Computed values

According to r2SCAN with spin–orbit coupling, HgCdS2 in P-4m2 (remark: The undoped crystal's own electrons and holes change the coefficient by 10 μV/K or more up to 10¹⁸ per cm³ at 600 K and up to 10¹⁹ at 900 K, and the second set's often at heavier doping and lower temperature too. Those values, of which some even have their sign reversed, hang on the gap, and on giving electrons and holes the same relaxation time. r2SCAN usually makes a gap too narrow. HSE06 gives these bands a gap of 1.22 eV) has an intrinsic S at T = 600 K (DOS scattering model) of -479 μV/K and an intrinsic S at T = 900 K (DOS scattering model) of -304 μV/K.
At the HSE06 with spin–orbit coupling level, triclinic AgIn3Se5 in P1 shows an intrinsic S at T = 900 K (DOS scattering model) of -717 μV/K.
According to r2SCAN with spin–orbit coupling, orthorhombic HfSnS3 in Pnma (remark: The undoped crystal's own electrons and holes change the coefficient by 10 μV/K or more up to 10¹⁸ per cm³ at 900 K, and the second set's often at heavier doping and lower temperature too. Those values hang on the gap, and on giving electrons and holes the same relaxation time. r2SCAN usually makes a gap too narrow. HSE06 gives these bands a gap of 1.67 eV) has an intrinsic S at T = 600 K (DOS scattering model) of 223 μV/K and an intrinsic S at T = 900 K (DOS scattering model) of 20 μV/K.
According to r2SCAN with spin–orbit coupling, tetragonal CaAl2Te4 in P4/nbm has an intrinsic S at T = 900 K (DOS scattering model) of -835 μV/K.
At the r2SCAN with spin–orbit coupling level, cubic Cu2MoO4 in Fd-3m (remark: The undoped crystal's own electrons and holes change the coefficient by 10 μV/K or more up to 10¹⁸ per cm³ at 600 K and up to 10²⁰ at 900 K, and the second set's often at heavier doping and lower temperature too. Those values, of which some even have their sign reversed, hang on the gap, and on giving electrons and holes the same relaxation time. r2SCAN usually makes a gap too narrow. HSE06 gives these bands a gap of 1.94 eV) shows an intrinsic S at T = 600 K (DOS scattering model) of -643 μV/K and an intrinsic S at T = 900 K (DOS scattering model) of -467 μV/K.
According to r2SCAN with spin–orbit coupling, Hg2CdTe3 in Cc (remark: The undoped crystal's own electrons and holes change the coefficient by 10 μV/K or more up to 10¹⁹ per cm³ at 300 K, up to 10¹⁹ at 600 K and up to 10²⁰ at 900 K, and the second set's often at heavier doping and lower temperature too. Those values, of which some even have their sign reversed, hang on the gap, and on giving electrons and holes the same relaxation time. r2SCAN can close a real gap. HSE06 gives these bands a gap of 0.18 eV) has an intrinsic S at T = 300 K (DOS scattering model) of -47 μV/K, an intrinsic S at T = 600 K (DOS scattering model) of -41 μV/K and an intrinsic S at T = 900 K (DOS scattering model) of -38 μV/K.
At the r2SCAN with spin–orbit coupling level, AgNbO3 in Pm-3m shows an intrinsic S at T = 900 K (DOS scattering model) of -1020 μV/K.
According to r2SCAN with spin–orbit coupling, trigonal SrCu2GeS4 in P3221 has an intrinsic S at T = 900 K (DOS scattering model) of -475 μV/K.
At the HSE06 with spin–orbit coupling level, tetragonal GeS in P4/nmm shows an intrinsic S at T = 600 K (DOS scattering model) of 499 μV/K and an intrinsic S at T = 900 K (DOS scattering model) of 376 μV/K.
At the r2SCAN with spin–orbit coupling level, Sr5P3F in P63/mcm shows an intrinsic S at T = 900 K (DOS scattering model) of 662 μV/K.
At the r2SCAN with spin–orbit coupling level, orthorhombic ordered Hg0.75Cd0.25Te in Pmn21 (remark: The undoped crystal's own electrons and holes change the coefficient by 10 μV/K or more up to 10¹⁹ per cm³ at 300 K, up to 10¹⁹ at 600 K and up to 10²⁰ at 900 K, and the second set's often at heavier doping and lower temperature too. Those values, of which some even have their sign reversed, hang on the gap, and on giving electrons and holes the same relaxation time. r2SCAN can close a real gap) shows an intrinsic S at T = 300 K (DOS scattering model) of -81 μV/K, an intrinsic S at T = 600 K (DOS scattering model) of -60 μV/K and an intrinsic S at T = 900 K (DOS scattering model) of -53 μV/K.
At the HSE06 with spin–orbit coupling level, half-Heusler LuNiBi in F-43m shows an intrinsic S at T = 300 K (DOS scattering model) of 173 μV/K, an intrinsic S at T = 600 K (DOS scattering model) of 118 μV/K and an intrinsic S at T = 900 K (DOS scattering model) of 94 μV/K.